Calculated properties

* beta-silicon nitride, tantalum interstitial, charge +2, spin 3/2, about S6 symmetry, nucleus: N with 3 Si at 1.77 to 1.79 Å and 1 Ta at 2.37 Å, 2.37 Å from the atom with the most spin, mean of 6 alike: r2SCAN on HSE06 geometries (remark: in a test radical the isotropic part was over 25% off the all-electron value) a_iso(¹⁴N) 0.24 MHz, axial part b of the ¹⁴N hyperfine interaction (A∥ = a_iso + 2b) -0.17 MHz
* sinoite (disilicon dinitride oxide), vacant oxygen site complexed with a vacant silicon site, charge -1, spin 1/2, about C1 symmetry, nucleus: N with 3 Si at 1.71 to 1.76 Å, 2.66 Å from the atom with the most spin: r2SCAN on HSE06 geometries (remark: in a test radical the isotropic part was over 25% off the all-electron value) a_iso(¹⁴N) 8.56 MHz, axial part b of the ¹⁴N hyperfine interaction (A∥ = a_iso + 2b) 2.60 MHz